transition-state theory on rev-vdW-DF2//r2SCAN+rVV10 gives the reaction C3H9Si* + H2 → C3H10Si + H* at a full inhibitor layer of (dimethylamino)trimethylsilane (bound by SiMe3(NMe2) + H* → SiC3H9* + C2H7N; 2.8 per nm²) on a-SiO₂ with a surface OH coverage of 4.1 per nm² (1.45 nm² periodic slab, gas held at 10 Pa) (remark: r2SCAN+rVV10 missed its lab check on layers' densities and losses; one patch of a glass that a learned potential made; the slab has a lower form) a Arrhenius activation energy of the reaction from the adsorbed state (250 °C) of 2.38 eV, a log10 of the rate constant of the reaction from the adsorbed state in s⁻¹ (250 °C) of -13.8, a log10 of the reverse rate constant in s⁻¹ (250 °C) of -2.8 and a log10 of the reaction probability per collision (250 °C) of -25.6. HSE06 on r2SCAN geometries gives an O atom (bonded to 2 In and 1 Zn; 3.39 Å from the defect) at an O vacancy (charge 0; the missing O was bonded to 2 In and 1 Ga; nearest metals In at 1.7 Å, Ga at 1.7 Å, In at 1.8 Å, Zn at 3.4 Å and In at 3.8 Å) in low-density amorphous structure of InGaZnO₄ at 4.75 grams per cubic centimetre (remark: such values missed their lab check; a learned potential made the glass) a quadrupole coupling C_Q of ¹⁷O of 5.66 MHz. optB88-vdW//rev-vdW-DF2 predicts that the (301) surface plane of CuAl₂ (I4/mcm, #140) (outer planes as cut: Al/Al/Cu/Al at depths of 0.0/0.1/0.5/0.9 Å, axes: 6.0 × 6.0 × 4.9 Å) (remark: not checked against measurements) has a surface energy (at mid-range chemical potentials) of 1.26 J/m2. HSE predicts that the fluorine-vacancy pair (F_{O}–v_{O}) in m-HfO₂ (charge -2, spin 1/2, on the O site with 4 Hf at a mean 2.20 Å and the O site with 3 Hf at a mean 2.08 Å, about C1 symmetry, nucleus: F with 3 Hf at 2.11 to 2.25 Å, part of the defect, 3.77 Å from the atom with the most spin) (remark: in a test radical the isotropic part was over 25% off the all-electron value) has a principal ¹⁹F hyperfine value (smallest in size) of 0.22 MHz, a principal ¹⁹F hyperfine value (middle in size) of 3.64 MHz, a principal ¹⁹F hyperfine value (largest in size) of 6.22 MHz and a core-polarization part of the isotropic ¹⁹F hyperfine coupling of 0.13 MHz. transition-state theory on rev-vdW-DF2//r2SCAN+rVV10 predicts that the reaction [C4H10O3P]H* + Hf(NEtMe)4 → [C4H10O3P]Hf(NEtMe)3* + HNEtMe (Hf(NEtMe)4 = tetrakis(ethylmethylamido)hafnium) at a full inhibitor layer of butylphosphonic acid (bound by BuPO3H2 → PC4H10O3* + ½ H2; 5.4 per nm²), less one molecule per cell, on bare (110) face of tungsten (1.48 nm² periodic slab, gas held at 10 Pa) (remark: not checked against measurements; a chelated product may be lower; a higher saddle may lie on the way; a product has no bond to the surface, and might desorb; an unconfirmed saddle; the reference layer relaxed to a lower form; the separated products may be too high; with estimated vibrations) has a log10 of the net rate per site in s⁻¹, ignoring competing reactions (150 °C) of -11.6, a log10 of the net rate per site in s⁻¹, ignoring competing reactions (250 °C) of -10.7 and a log10 of the net rate per site in s⁻¹, ignoring competing reactions (350 °C) of -10.1. vdW-DF2 gives N2O adsorbed on Mo(110), with half a layer of O in threefold hollows (2×1) (coverage 0.89 per nm², reacted: split into N2 (on Mo) and O (on Mo), 1 N-O bond opened) (remark: not checked against measurements; other products may be lower) a reactive adsorption energy from the gas (negative if exothermic) of -4.30 eV. r2SCAN+rVV10 gives ZrO₂:Sc (6.25 cat%) in the monoclinic P21/c phase with compensating V_O on 1.56% of sites (on a (001) polar-phase template at -3% epitaxial strain, in its own energetically favored orientation, one Zr₃₀Sc₂O₆₃ quasirandom configuration) a monoclinic angle of 97.6 degrees, a volume per cation site of 33.60 Å³ and a mean in-plane stress (positive if tensile) of -14.1 GPa. LAK on r2SCAN geometries gives an O atom (bonded to 1 In, 1 Ga and 1 Zn; 2.92 Å from the defect) at an O vacancy holding one H (charge -1; as H on metal; the missing O was bonded to 1 Ga and 3 Zn; nearest metals Zn at 1.7 Å, Zn at 1.8 Å, Zn at 2.3 Å, Ga at 2.8 Å and In at 3.5 Å) in amorphous multicomponent oxide with In, Ga and Zn cations in a mole ratio of 1:2:1 (remark: such values missed their lab check; a learned potential made the glass; metals trap two of the electrons, and in HSE06 such forms are almost never as stable as charge +1) a quadrupole coupling C_Q of ¹⁷O of 4.98 MHz. HSE06 ΔSCF on r2SCAN geometries gives the phosphorus-vacancy pair (P_{S}–v_{S}) in 2H-MoS₂ (P6₃/mmc, #194) (2H polytype, at the measured lattice, charge -1, atom: Mo with 4 S at 2.37 to 2.39 Å and 1 P at 2.40 Å, 2.4 Å from the defect) (remark: such values missed their lab check, which had only other elements) a core-level Mo 3d binding-energy shift (relative to the perfect crystal) of -0.79 eV. PBEsol ΔSCF on r2SCAN+rVV10 geometries predicts that a surface O atom (bonded to 3 Al, and to Zn of the adsorbate; 0.2 Å below the adsorbate-free surface's top heavy atom; one of 3 alike) beside reacted ZnEt2 (split into C2H5Zn (on O) and C2H5 (on Al)) on pristine (0001) facet of α-phase Al₂O₃ (adsorbed at an areal density of 0.73/nm²) (remark: its lab check passed, but had no case like this; other products may be lower) has a core-level O 1s binding energy (from the vacuum level of the adsorbate-free surface, calibrated to one measured line) of 535.82 eV and a core-level O 1s binding-energy shift (relative to the substrate's own line) of 0.36 eV. ωB97M-V//ωB97X-D3(BJ) gives dissociative electron capture by AuCl to give Au + Cl⁻ in the gas phase (remark: not checked against measurements) a thermochemical threshold energy at 0 K of -0.62 eV. transition-state theory on ωB97M-V//PBE0-D3(BJ) gives the gas-phase reaction Hf(MeCp)2Me(OMe) + H2O → Hf(MeCp)2(OH)(OMe) + CH4 (remark: not checked against measurements; the barrier from the reactants' complex may be much higher) a log10 of the rate per molecule in s⁻¹ under 100 Pa of the co-reactant (200 °C) of -4.6, a log10 of the rate per molecule in s⁻¹ under 100 Pa of the co-reactant (300 °C) of -3.5 and a log10 of the rate per molecule in s⁻¹ under 100 Pa of the co-reactant (400 °C) of -2.6. r2SCAN+rVV10 gives HfO₂ in the polar orthorhombic Pca2_1 structure with Ce replacing 6.25% of the cations, the dopants filling adjacent (001) cation planes of the polar phase in turn (Hf₃₀Ce₂O₆₄ cell at its equilibrium lattice parameters) a density of 10.281 g/cm³ and an effective polar phonon frequency of 302 cm-1. LAK on r2SCAN geometries predicts that an O atom (bonded to 3 In and 1 Zn; 3.00 Å from the defect) at interstitial H (charge +1; as a hydroxyl; nearest metals Ga at 2.5 Å, In at 2.6 Å, In at 2.6 Å, Zn at 2.8 Å and In at 2.9 Å) in amorphous multicomponent oxide with In, Ga and Zn cations in a mole ratio of 2:1:1 (remark: such values missed their lab check; a learned potential made the glass) has a quadrupole coupling C_Q of ¹⁷O of -2.24 MHz. PBE0-D3(BJ)//ωB97X-D3(BJ) gives the prereaction complex for the ligand exchange ZrF₄(g) + AlH(CH₃)₂(g) → ZrHF₃(g) + Al(CH₃)₂F(g) (multiplicity: singlet) (remark: not checked against measurements) an enthalpy at 298 K relative to the separated reactants of -81.5 kJ/mol. transition-state theory on r2SCAN+rVV10 predicts that the reaction Ru(tmm)(CO)3 → Ru(tmm)(CO)2* + CO* (Ru(tmm)(CO)3 = tricarbonyl(trimethylenemethane)ruthenium) at a full inhibitor layer of pyridine (bound by pyridine → C5H4N* + ½ H2; 4.5 per nm²) on clean TiN(100) surface (1.78 nm² periodic slab, gas held at 10 Pa) (remark: not checked against measurements; a by-product's leaving isn't counted; an unconfirmed saddle; its electronic state is in doubt; the product can fall back, so it assumes a further step that takes 1 s; the top may be a constrained point on the way into the layer; with estimated vibrations) has a log10 of the net rate per site in s⁻¹, ignoring competing reactions (150 °C) of -26.0, a log10 of the net rate per site in s⁻¹, ignoring competing reactions (250 °C) of -23.6 and a log10 of the net rate per site in s⁻¹, ignoring competing reactions (350 °C) of -22.0. RPA+rSE@PBEsol//r2SCAN+rVV10 predicts that HF on Si(111) terminated by one Cl atom per surface Si atom (associative (non-dissociative) adsorption at 0.87 nm⁻²) (remark: not checked against measurements) has an adsorption energy (negative if bound) of -0.15 eV. HISS predicts that interstitial O in amorphous In-Ga-Zn oxide (In:Ga:Zn = 2:1:3) (at a site where it rests at charge 0 as a peroxide ion, with O bonded to Ga at 1.91 Å, In at 2.38 Å, and O bonded to Zn at 2.01 Å, Zn at 2.02 Å, Zn at 2.15 Å) (remark: a learned potential made the glass; not checked against measurements, and a related check on crystals missed; a single hole may be bound too weakly; one site in one model; includes a lasting rearrangement of the glass) has a transition level below conduction band (0/-1) of 0.31 eV, a transition level below conduction band (-1/-2) of 2.07 eV, a transition level above valence band (0/-1) of 2.69 eV and a transition level above valence band (-1/-2) of 0.93 eV. r²SCAN gives a Ga atom (bonded to 4 O; to 5 O without the defect; 2.65 Å from the defect) at an O vacancy holding one H (charge -1; as H on metal; the missing O was bonded to 3 In and 1 Ga; nearest metals Ga at 1.7 Å, In at 1.8 Å, In at 2.5 Å, Ga at 3.6 Å and Ga at 3.7 Å) in amorphous oxide of In and Ga in the atomic ratio 1:1 (remark: such values missed their lab check; a learned potential made the glass; metals trap two of the electrons, and in HSE06 such forms are almost never as stable as charge +1) a quadrupole coupling C_Q of ⁷¹Ga of 26.5 MHz and a field-gradient asymmetry η of 0.56. ωB97M-V/SMD//B3LYP-D4 with no outer waters gives the aqueous conversion of [Cu(CH4N2S)(H2O)3]⁺ (distorted tetrahedral, singlet, ligand bound by 1 S) to [Cu(CH4N2S)(H2O)]⁺ (linear, singlet, ligand bound by 1 S) (balanced by liquid water; ligand, in any protonation state: thiourea) (remark: not checked against measurements) a standard Gibbs energy change at 25 °C of -6.0 kJ/mol. scalar-relativistic CCSD(T) gives an isolated pair of neutral Rb and Y atoms (lowest electronic state found, head-on collision, by centre-of-mass energy) (remark: not checked against measurements) a distance of closest approach (at 1000 eV) of 0.636 Å. r2SCAN+rVV10 predicts that a short-circuited W(110)/Hf₀.₅Zr₀.₅O₂(001)/W(110) capacitor with a polar Pca2_1 film (6 cation planes thick, ordered alloy, bcc W strained to fit the film, abrupt single-domain model, polarization counted from cubic fluorite, at the interface that the polarization points toward) (remark: not checked against measurements) has an areal density of contacts from the film's O to the electrode's W of 8.8 per nm², a shortest length of contacts from the film's O to the electrode's W of 2.02 Å, a mean length of contacts from the film's O to the electrode's W of 2.09 Å, an areal density of contacts from the film's Zr to the electrode's W of 15.1 per nm², a shortest length of contacts from the film's Zr to the electrode's W of 2.81 Å and a mean length of contacts from the film's Zr to the electrode's W of 3.25 Å. HSE gives hafnium ad-atom on a single freestanding sheet of 2H-phase MoTe₂ (remark: the same atoms are lower as another defect; such sites, shapes and spins missed their lab check) a height of the Hf atom above the sheet's outer atomic plane (charge -1) of 1.79 Å and a Bader charge of the Hf atom (charge -1) of 0.81 e. optB88-vdW//rev-vdW-DF2 predicts that the reaction Al(hfac)* → Al* + hfac* on Ir(111) (hfac: hexafluoroacetylacetonate) (remark: the same calculation in rev-vdW-DF2 missed its lab check) has an activation barrier from the adsorbed reactant of 1.60 eV.